Within PBEsol on HSE06 geometries, Ga on In's site next to Mg on In's site in bixbyite In2O3 in Ia-3 (charge 0, spin 1/2, on the In site with 6 O at a mean 2.18 Å and the In site with 6 O at a mean 2.19 Å, about C1 symmetry, nucleus: Mg with 6 O at 2.09 to 2.19 Å, part of the defect, 2.15 Å from the atom with the most spin) (remark: a lower, rearranged state exists; the isotropic part lacks core polarization) is found to have an A_iso(²⁵Mg) of 2.89 MHz and an anisotropic ²⁵Mg hyperfine coupling constant b (A∥ = a + 2b) of -0.14 MHz.
Within LAK on r²SCAN geometries, a Ga atom (neighbours O at 1.83, 1.85, 1.89 and 1.97 Å; nearest metal Ga at 2.99 Å; 4.15 Å from the defect) at an O vacancy holding one H (charge 0; as H on metal; the missing O was bonded to 1 In and 2 Ga; nearest metals Ga at 1.9 Å, In at 2.2 Å, Ga at 2.3 Å, Ga at 3.1 Å and Ga at 3.5 Å) in indium gallium oxide (amorphous, 1 In per 5 Ga) (remark: a learned potential made the glass; this form is never the stable one in HSE06) is found to have a s-orbital spin population in the atom's PAW sphere of 0.023 electrons, a p spin population ρp inside the atom's PAW sphere of 0.028 electrons and a d-projected spin population within the atomic PAW sphere of 0.009 electrons.
The band of the wag of BH2 bonded to B and N (the lower in wavenumber of 2 such; 2 modes per cell) at the reacting site after the step N-H* + B2H6 → N-B2H5* + H2 on β-Si₃N₄(0001) with 6.0 NH₂/nm² and 6.0 NH/nm² (simulation cell of 1.5 nm²) was studied in r²SCAN+rVV10 (remark: such values missed their lab check in r2SCAN+rVV10; the product may have lower forms), where its harmonic wavenumber of the lowest mode in the band equals 971 1/cm and its maximum harmonic wavenumber among the band's modes equals 1000 1/cm.
Within HSE06, Tc on Ti's site in tetragonal SrTiO3 in I4/mcm (charge +1, spin 1, about C1 symmetry, nucleus: O with 1 Tc at 1.93 Å, 1 Ti at 2.04 Å and 2 Sr at 2.69 Å, 1.93 Å from the atom with the most spin) (remark: some of the distortion may be the host's own) is found to have an oxygen-17 hyperfine interaction tensor eigenvalue closest to zero of 3.87 MHz, a principal component of A(¹⁷O) with the second-largest magnitude of 6.82 MHz, a principal component of A(¹⁷O) with the largest absolute value of -13.5 MHz and a core contribution to the ¹⁷O Fermi contact term of 3.20 MHz.
Within RPBE on r²SCAN+rVV10 geometries, one V adatom on free-standing monolayer 1H-MoS₂ with a pore made by emptying the three S columns around one ring (remark: not checked against measurements; leaving the opening costs more) is found to have a cross-layer diffusion barrier starting at the landing site of 1.77 eV.
Within HSE06-D3(BJ)//r²SCAN+rVV10, the etch step (*NH)SiF3 + H2O(g) → *NH2 + SiF3(OH)(g) (H2O breaking the last Si-N back bond) on α-cristobalite SiO2(101) with 4.9 single silanols per nm² (1.63 nm² cell) (remark: r2SCAN+rVV10 missed its lab check on barriers; the reference surface relaxed to a lower form) is found to have a ΔETS vs. isolated reactants of 0.74 eV.
the reaction AlH3(N(CH3)3)* → AlH2(N(CH3)3)* + H* on Al-terminated RuAl(100) precovered with 3.1 (Cp) per nm² (A = 1.61 nm²) was studied in rev-vdW-DF2 (remark: this method missed its lab check on clean surfaces' barriers), where its forward activation barrier from the adsorbed reactant equals 1.18 eV and its Ea,app (from the gas-phase reactant) equals -0.02 eV.
Within transition-state theory on r²SCAN+rVV10, the etch step (*Ge)2(*GeF)GeF + H2O(g) → (*Ge)2GeF(OH) + *GeHF (H2O breaking the Ge-Ge dimer bond) on F/Ge(100)-(2×1) with F-Ge-Ge-F dimers (in-plane cell area of 1.28 nm²) (remark: this method missed its lab check on barriers) is found to have a base-10 logarithm of the reaction rate in s⁻¹ per unoccupied site, starting from the gaseous reactant at 1 Torr and 250 °C of 2.1, a base-10 logarithm of the reaction rate in s⁻¹ per unoccupied site, starting from the gaseous reactant at 1 Torr and 600 °C of 2.3, a log10 of the rate constant in s⁻¹ for reaction from the adsorbed state at 25 °C of 0.7, a log10 of the rate constant in s⁻¹ for reaction from the adsorbed state at 250 °C of 5.7 and a log10 of the rate constant in s⁻¹ for reaction from the adsorbed state at 600 °C of 8.4.
An O atom (bonded to 3 Ga; 3.98 Å from the defect) at an O vacancy with one H 2.7 Å away (charge -1; as H on metal; the missing O was bonded to 1 In and 2 Zn; the metals nearest to the vacant site are Zn at 1.2 Å, Zn at 1.8 Å, In at 2.3 Å, Ga at 2.9 Å and Ga at 2.9 Å) in amorphous InGaZnO₄ (a-InGaZnO₄) was studied in LAK on r²SCAN geometries (remark: such values missed their lab check; a learned potential made the glass; metals trap two of the electrons, and in HSE06 such forms are almost never as stable as charge +1), where its ¹⁷O quadrupolar coupling constant C_Q equals 4.58 MHz.
Within PW6B95-D3(BJ)//ωB97X-D3(BJ), the gas-phase ligand exchange GaH2(CH3) + AlH3 → GaH3 + AlH2(CH3) (remark: not checked against measurements) is found to have a ΔHr(T = 298 K) of -11.5 kJ mol⁻¹.
Within r²SCAN+rVV10//rev-vdW-DF2, TiCl₄/C54-TiSi₂(111) (Si termination, I precoverage 5.9 nm⁻²) (A = 1.36 nm²) (remark: the same calculation in rev-vdW-DF2 missed its lab check on clean surfaces; the layer has a lower arrangement that the search missed; it binds differently on the clean surface) is found to have an adsorption energy penalty vs. the clean surface (positive = weaker binding) of 0.34 eV.
A surface O atom (bonded to 3 Al, and to S of the adsorbate; level with the adsorbate-free surface's top heavy atom) beside intact adsorbed SF4 on bare α-Al2O3(0001) (coverage 0.73 per nm²) was studied in HSE06 ΔSCF on r²SCAN+rVV10 geometries (remark: its lab check passed, but had no case like this; partly dissociated, with a bond stretched by over 18%; at best metastable, as a reacted form is lower), where its BE(O 1s) relative to E_vac of the surface prior to adsorption (single-line experimental calibration) equals 536.46 eV and its O 1s relative binding energy (substrate line set to zero) equals 1.22 eV.
Re_{Al} in InAl₃As₄ in P4̄3m, No. 215 (ordered alloy) was studied in DD-RSH-CAM, where its nearest-neighbour distance dNN of Re (neighbour: As), charge -1 equals 2.55 angstrom and its Re off-site displacement, q = -1 equals 0.00 angstrom.
Within harmonic transition-state theory on rev-vdW-DF2, the reaction Al(CH3)3* → Al(CH3)2* + CH3* on Al/Ni-terminated NiAl(110) precovered with 2.4 dmap per nm² (1.64 nm² cell, dmap: 1-dimethylamino-2-propoxide) (remark: this method missed its lab check on clean surfaces' barriers; the layer has a lower arrangement that the search missed; the saddle has no imaginary mode on a rigid slab) is found to have a log10 of the forward rate coefficient in s⁻¹ at 200 °C of 6.9, a log10 of the forward rate coefficient in s⁻¹ at 300 °C of 7.3 and a log10 of the forward rate coefficient in s⁻¹ at 400 °C of 7.6.
CdS in F4̄3m, No. 216 (under (111)[11̄0] shear, all other stress components relaxed) was studied in r2SCAN, where its stored elastic energy under 38.5% shear deformation equals 100.1 meV per atom.
the reaction Ir(MeCp)(chd)* → Ir(MeCp)* + chd* on Ir(111) precovered with 1.2 (MeCp) per nm² (1.61 nm² cell, chd: 1,3-cyclohexadiene) was studied in r²SCAN+rVV10//rev-vdW-DF2 (remark: the same calculation in rev-vdW-DF2 missed its lab check on clean surfaces' barriers; the path may rise further; any barrier to entering the layer is left out; only an estimate, as no saddle converged), where its Ea,app (from the gas-phase reactant) equals -0.19 eV.
Sb_{Y} in cubic Y₂O₃ (Y site surrounded by 6 O atoms averaging 2.28 Å away, m_tot(q = +2) = 0 μB, m_tot(q = +1) = 1 μB) was studied in HISS (remark: one charge is never the lowest (negative U); the host also self-traps holes; such values missed their lab check), where its vertical emission energy for radiative hole capture at charge state +1 equals 2.44 eV and its Franck-Condon photoionization energy for hole release from charge +2 equals 5.80 eV.
an extra Co atom in amorphous GeO2 (charge 0, mean over cells) was studied in PBEsol on r²SCAN geometries (remark: not checked against measurements; a learned potential made the glass; charge or spin leaves the guest in some cells), where its Em (10 Å, from lowest-energy site) equals 2.23 eV.
O_{Te} in CdTe was studied in r²SCAN+rVV10, where its Bader charge on O for defect charge state q = 0 equals -1.19 e.
Moᵢ in GaAs (overall spin moment 1 μB when the defect charge is +1, 0 μB when it is 0) was studied in r2SCAN (remark: such energies were too low in their lab check), where its classical (Franck-Condon) emission energy for radiative electron capture at charge +1 equals 0.17 eV, its vertical excitation energy from the defect level to the CBM, initial charge state 0 equals 0.48 eV, its vertical emission energy for radiative hole capture at charge state 0 equals 0.47 eV and its Franck-Condon photoionization energy for hole release from charge +1 equals 0.78 eV.
The N_{O}–Ti_{Mg} center in MgO (charge -1, spin 1, about C2 symmetry, nucleus: O with 5 Mg at 2.03 to 2.14 Å and 1 Ti at 2.19 Å, 2.19 Å from the atom with the most spin, mean of 2 alike) was studied in HSE06, where its ¹⁷O isotropic hyperfine coupling constant equals 0.95 MHz, its ¹⁷O dipolar hyperfine coupling T (A∥ = a_iso + 2T) equals -1.54 MHz, its electric quadrupole interaction constant eQV_zz/h of O-17 equals -0.24 MHz, its asymmetry parameter of the electric-field-gradient (EFG) tensor equals 0.25, its local spin population from Voronoi analysis equals 0.040 electrons and its p contribution to the site's PAW-sphere spin magnetisation equals 0.008 electrons.
An ordered monolayer of the phosphonic acid C4H11O3P (R-PO(OH)2 → RPO3H* + ½ H2, R = butyl) on adsorbate-free Al(111) surface (1-molecule cell, 4.84 molecules/nm²) was studied in optB88-vdW on rev-vdW-DF2 geometries (remark: not checked against measurements; a thicker slab binds a little more weakly), where its reaction energy per molecule relative to the uncoated surface and gas-phase molecules (negative = favorable) equals -2.98 eV.
Within HSE06, the C_{Si}–Ti_{Si} center in 4H-SiC (4H polytype, charge -1, spin 1/2, on the quasi-cubic site of Si and the quasi-cubic site of Si, about C1 symmetry, nucleus: C with 4 C at 1.60 to 1.68 Å, part of the defect, 3.1 Å from the atom with the most spin) is found to have a smallest-magnitude principal value of the ¹³C hyperfine tensor of 55.0 MHz, a principal ¹³C hyperfine coupling constant of intermediate magnitude of 55.2 MHz, a ¹³C hyperfine principal value Azz (largest in magnitude) of 61.0 MHz and a core contribution to A_iso(¹³C) of -0.81 MHz.
Within r2SCAN, a Zn atom (bonded to 5 O; 3.74 Å from the defect) at an O vacancy (charge 0; the missing O was bonded to 1 Ga and 2 Zn; nearest metals Zn at 1.3 Å, Ga at 1.6 Å, Ga at 2.8 Å, Zn at 2.9 Å and Zn at 3.4 Å) in amorphous mixed oxide of indium, gallium and zinc in the atomic proportions 1:3:6 (remark: not checked against measurements; a learned potential made the glass; with the core hole its sign may differ) is found to have an initial-state contribution to the Zn 1s binding energy shift from the average over Zn atoms in the defect-free film of 0.50 eV and an initial-state ΔBE(Zn 1s) vs. the same atom without the defect of 0.23 eV.
Within LDA, tetragonal (P42/nmc) HfO2 with La on 9.38% of the cation sites and V on 9.38% of the cation sites (stress-free, one quasi-random Hf26La3V3O64 cell) (remark: not checked against measurements; the tetragonal cell is distorted, and is tetragonal only on average) is found to have a calculated band gap Eg (counting any defect levels) of 2.1 eV.
Within r²SCAN-D4//rev-vdW-DF2, solid V(C16H22Si2) (C16H22Si2 has SMILES C[Si](C)(c1ccccc1)[Si](C)(C)c1ccccc1) (molecular crystal, space group Pnma, 4 formula units per primitive cell) (remark: the same calculation in rev-vdW-DF2 missed its lab check on differences between like compounds) is found to have a static-lattice sublimation energy of 113.6 kJ mol⁻¹, an enthalpy of sublimation at 298 K, estimated as the static sublimation energy minus 2RT of 108.6 kJ mol⁻¹ and a D4 London dispersion contribution to the sublimation energy (no vibrations) of 75.0 kJ mol⁻¹.
Within HSE06, an O atom (bonded to 3 Al at 1.76 to 2.04 Å; 1.7 Å from the defect's centre; 3.5 Å into the amorphous Al2O3 from the interface) at an O vacancy (charge +2; 1.9 Å into the amorphous Al2O3 from the interface) in a stack of amorphous Al₂O₃ on (2̄01) β-Ga₂O₃ (remark: one small model of the interface; the glass has partly ordered) is found to have a ground-state O partial charge from intrinsic atomic orbitals of -0.89 e.
Within harmonic transition-state theory on optB88-vdW//rev-vdW-DF2, the reaction Co(tmeda)* + O* → Co(CH3N(CH3)CH2CHN(CH3)CH3)* + OH* on Co(0001) (tmeda: tetramethylethylenediamine) (remark: the same calculation in rev-vdW-DF2 missed its lab check on barriers) is found to have a log10 of the forward rate constant in site⁻¹ s⁻¹ at 200 °C and unit coverages of -5.3, a log10 of the forward rate constant in site⁻¹ s⁻¹ at 300 °C and unit coverages of -2.1, a log10 of the forward rate constant in site⁻¹ s⁻¹ at 400 °C and unit coverages of 0.1 and a log10 of the reverse rate constant in s⁻¹ at 300 °C, per site at unit coverages of 4.9.
Within HISS, P_{O} in beta-Ga₂O₃ (O site surrounded by 4 Ga atoms averaging 2.01 Å away, m_tot(q = +4) = 1 μB, m_tot(q = +3) = 0 μB) (remark: it has rearranged away from the named sites; one charge is never the lowest (negative U); the same atoms are lower as another defect; an unsure charge correction; such values missed their lab check) is found to have a classical (Franck-Condon) emission energy for radiative electron capture at charge +4 of 1.21 eV and a vertical excitation energy from the defect level to the CBM, initial charge state +3 of 4.68 eV.
Within HSE06-D3//r²SCAN+rVV10, PH₃(ads) on a-Ta₂O₅, OH site density 4.7 /nm² (adsorbed as the whole molecule, 0.79 per square nanometre) (remark: not checked against measurements; one small patch, and a learned potential made the glass; the surface is metastable, as it has a lower form) is found to have an adsorption energy (negative if bound) of -0.70 eV.
Pt_{Zr} in monoclinic ZrO₂ (overall spin moment 0 μB when the defect charge is -2, 1 μB when it is -3) was studied in r2SCAN (remark: one charge is never the lowest (negative U); one charge would lose its carrier to a band; such energies were too low in their lab check), where its vertical excitation energy from the defect level to the CBM, initial charge state -3 equals 1.36 eV.
Within r²SCAN+rVV10, F adsorbed on clean Rh(111), coverage 24.1 nm⁻² (cell area 0.75 nm²) (remark: a rebuilt layer, which a real surface needn't reach; r2SCAN+rVV10's magnetism here may be an artefact) is found to have an avg. Bader partial charge prior to modification, surface Rh binding 1 added F of -0.03 e, an avg. Bader partial charge, surface Rh carrying 1 added F, after modification of 0.32 e, a dbb(Rh–Rh), mean over intact back bonds, before modification, surface Rh bonded to 1 added F of 2.669 angstrom and a mean bond distance from surface Rh carrying 1 added F to its back-bonded Rh neighbours, intact bonds, after modification of 2.657 angstrom.